Computed values

We ran r2SCAN on r2SCAN+rVV10 geometries on one Ne atom in low-density a-SiO2 (passing through a ring of 9 Si and 9 O at one periodic cell's bottleneck, centred 2.68 Å from the nearest atom of the undisturbed structure, closest contact 2.74 Å between Ne of the gas and O of the glass) (remark: not checked against measurements; the glass is a bond-switching model) and found that its permeation activation energy EP (maximum along the most favorable pathway through the glass, measured from the free gas) is 0.01 eV and its activation energy for diffusion, from the most stable site to the top of the easiest path through the glass is 0.07 eV. We ran PBEsol on r2SCAN geometries on an extra Mo atom in amorphous TiO2 (charge +3, Fermi level at mid-gap, mean over cells' lowest sites) (remark: not checked against measurements; a learned potential made the glass; this method may prefer other sites) and found that its incorporation energy with respect to bulk Mo is -2.47 eV and its solution energy with a gas-phase Mo atom as reference is -9.59 eV. When polar orthorhombic (Pca21) ZrO2 with Mg on 3.12% of the cation sites and compensating vacancies on 1.56% of the O sites (stress-free, one quasi-random Zr31MgO63 cell, uniform polarization reversal with oxygen crossing the cation planes, through Pbcm) is calculated with r2SCAN+rVV10, the mean displacement of the anion sublattice relative to the cation sublattice is 0.707 Å and the anion effective charge Z_eff averaged over its displacement is -1.99 e. When a free-standing (010) slab, 1.85 nm thick, of titanium disilicide (space group Fddd) (shortest axis a, longest axis c, 27 atomic layers thick, silicon-terminated on both faces with each cut 0.72 Å above the next titanium layer, current flow in the [100] direction at 300 K, from projections onto atom-centered spheres) is calculated with r2SCAN meta-GGA, the relative contribution of atomic layer 25 from the top (silicon) to the ballistic conductance is 1.1 %, the relative contribution of atomic layer 26 from the top (titanium) to the ballistic conductance is 12.1 % and the relative contribution of atomic layer 27 from the top (silicon) to the ballistic conductance is 1.6 %.